Simulation summary

crystal & symmetry & case & theory & result \\
\hline
SrInSn4 & F-43m & 119Sn Mössbauer spectrum & r²SCAN & Sn isomer shift δ (vs. CaSnO$_{3}$ or SnO$_{2}$) 2.57 mm/s; ΔE$_{Q}$(Sn) -0.43 mm/s; main component V$_{zz}$ of the EFG tensor at Sn 5.18 ×10²¹ V/m²; quadrupole asymmetry parameter for tin 0.00 \\
Ho$_{4}$O$_{4}$(BO$_{3}$)Cl & P2$_{1}$/c, #14 & - & r²SCAN & compression modulus 125 GPa \\